r2SCAN run on monoclinic ordered Sn0.125Ge0.125Si0.75 (Pm, no. 6) finished: highest zone-center phonon frequency of the computed cell = 504.5 cm⁻¹, formation energy referenced to the P2/m phases of SnSi3 and GeSi3 = 3.077 meV per atom
HSE06 run on monoclinic ordered Na0.5Li1.5BeTeS (Cm, no. 8) finished: highest zone-center phonon frequency of the computed cell = 594.0 cm⁻¹
r²SCAN+D3(BJ) run on tetragonal CsKNaH2F (I4mm, no. 107) finished: highest zone-center phonon frequency of the computed cell = 968.4 cm⁻¹
r²SCAN+rVV10 run on rhombohedral CaTlSCl (R3m, no. 160) finished: highest zone-center phonon frequency of the computed cell = 264.1 cm⁻¹
HSE06 run on Be3Cd2STe4 (Cm) finished: highest zone-center phonon frequency of the computed cell = 522.1 cm⁻¹, formation energy referenced to the Imm2 phases of Be5STe4 and Cd5STe4 = 66.86 meV per atom
HSE06 run on rhombohedral CdGa2SiO6 (R3, no. 146) finished: highest zone-center phonon frequency of the computed cell = 763.4 cm⁻¹
r2SCAN run on Zn2Hg3STe4 (Cm) finished: highest zone-center phonon frequency of the computed cell = 289.3 cm⁻¹
r2SCAN run on orthorhombic indium monotelluride (Immm, no. 71) finished: highest zone-center phonon frequency of the computed cell = 163.9 cm⁻¹
r2SCAN run on orthorhombic ordered Mg0.5Zn0.5Te (Pmn2_1, no. 31) finished: highest zone-center phonon frequency of the computed cell = 269.0 cm⁻¹
r2SCAN run on trigonal CsGaAsH (P3m1, no. 156) finished: highest zone-center phonon frequency of the computed cell = 1664 cm⁻¹
PET-OMat-S (machine-learned potential) run on tetragonal Mn2RuAl2Ga (I4mm, no. 107) finished: highest zone-center phonon frequency of the computed cell = 350.4 cm⁻¹
HSE06 run on ZnCdGa4O8 (C2/m) finished: highest zone-center phonon frequency of the computed cell = 710.2 cm⁻¹, formation energy referenced to the Imma phases of ZnGa2O4 and CdGa2O4 = 11.61 meV per atom